## monoclinic strontium tin bismuth arsenide Sr2SnBiAs [P21/m]
r²SCAN + SOC results
VB spin splitting: 0.00 meV
k-linear spin-splitting coefficient of the valence band: 0.00 eV Å
spin splitting of the conduction band: 0.00 meV
conduction band spin splitting parameter α_c: 0.00 eV Å

## orthorhombic YSbTe [Pnma]
r²SCAN + SOC results
VB spin splitting: 0.00 meV
k-linear spin-splitting coefficient of the valence band: 0.00 eV Å
spin splitting of the conduction band: 0.00 meV
conduction band spin splitting parameter α_c: 0.00 eV Å

## orthorhombic rubidium silver tin telluride Rb2Ag2SnTe4 [Fmm2]
r²SCAN + SOC results
VB spin splitting: 13 meV
k-linear spin-splitting coefficient of the valence band: 0.34 eV Å
spin splitting of the conduction band: 5 meV
conduction band spin splitting parameter α_c: 0.23 eV Å

## orthorhombic PaON [Pnma]
r²SCAN + SOC results
VB spin splitting: 0.00 meV
k-linear spin-splitting coefficient of the valence band: 0.00 eV Å
spin splitting of the conduction band: 0.00 meV
conduction band spin splitting parameter α_c: 0.00 eV Å

## monoclinic GaBi2Se4Cl [C2/m]
r²SCAN + SOC results
VB spin splitting: 0.00 meV
k-linear spin-splitting coefficient of the valence band: 0.00 eV Å
spin splitting of the conduction band: 0.00 meV
conduction band spin splitting parameter α_c: 0.00 eV Å

## orthorhombic IrPSe [Pca21]
r²SCAN + SOC results
VB spin splitting: 99 meV
spin splitting of the conduction band: 8 meV
conduction band spin splitting parameter α_c: 0.18 eV Å

## orthorhombic cesium lanthanum mercury sulfide CsLaHgS3 [Cmcm]
r²SCAN + SOC results
VB spin splitting: 0.00 meV
k-linear spin-splitting coefficient of the valence band: 0.00 eV Å
spin splitting of the conduction band: 0.00 meV
conduction band spin splitting parameter α_c: 0.00 eV Å

## Sr3ZnSb2O9 [P-3m1]
r²SCAN + SOC results
VB spin splitting: 0.00 meV
k-linear spin-splitting coefficient of the valence band: 0.00 eV Å
spin splitting of the conduction band: 0.00 meV
conduction band spin splitting parameter α_c: 0.00 eV Å

## monoclinic Hg6Ge2O7 [C2/m]
r²SCAN + SOC results
VB spin splitting: 0.00 meV
k-linear spin-splitting coefficient of the valence band: 0.00 eV Å
spin splitting of the conduction band: 0.00 meV
conduction band spin splitting parameter α_c: 0.00 eV Å

## tetragonal CsPbBF4Cl2 [P-4m2]
r²SCAN + SOC results
VB spin splitting: 0.00 meV
spin splitting of the conduction band: 1700 meV

## rhombohedral BS
r²SCAN + SOC results
VB spin splitting: 0.00 meV
k-linear spin-splitting coefficient of the valence band: 0.00 eV Å
spin splitting of the conduction band: 0.00 meV
conduction band spin splitting parameter α_c: 0.00 eV Å

## rhombohedral thallium bismuth copper chloride TlBiCu2Cl6 [R-3]
r²SCAN + SOC results
VB spin splitting: 0.00 meV
k-linear spin-splitting coefficient of the valence band: 0.00 eV Å
spin splitting of the conduction band: 0.00 meV
conduction band spin splitting parameter α_c: 0.00 eV Å